{"formula": "Sr2MgPt2Al", "sg": "Ibam", "xc": "r2SCAN", "electronic DOS at the Fermi energy [per eV per atom]": 0.50}
{"formula": "ScZrAu6", "sg": "Pmm2", "xc": "r2SCAN", "electronic DOS at the Fermi energy [per eV per atom]": 0.38}